Calculations on DyCrTeO6 in P-31c with PBEsol+DMFT at 600 K (remark: 4f levels left out) yield a magnetic-ion contribution to the states at the poorer edge of that gap of 38 %.
With PBEsol+DMFT at 600 K, we obtain for Mo₂O₂BrCl₅ in Pc, no. 7 a magnetic-ion contribution to the states at the poorer edge of that gap of 64 %.
Calculations on tetragonal BFO with PBEsol+DMFT at 600 K yield a magnetic-ion contribution to the states at the poorer edge of that gap of 0.00 %.
With PBEsol+DMFT at 600 K, we obtain for Co₃B₇O₁₃I in R3c, no. 161 a magnetic-ion contribution to the states at the poorer edge of that gap of 50 %.
With PBEsol+DMFT at 600 K, we obtain for Mg₂CoO₄ in P4₁22, no. 91 (double counting: following, bands: pbesol, kelvin: 600) a magnetic-ion contribution to the states at the poorer edge of that gap of 78 %.
With PBEsol+DMFT at 600 K, we obtain for ZnCr2(PO4)2 in C2/c a magnetic-ion contribution to the states at the poorer edge of that gap of 81 %.
Calculations on BaLaCoRuO₆ in P2₁, no. 4 (double counting: following, kelvin: 600) with PBEsol+DMFT at 600 K yield a magnetic-ion contribution to the states at the poorer edge of that gap of 41 %.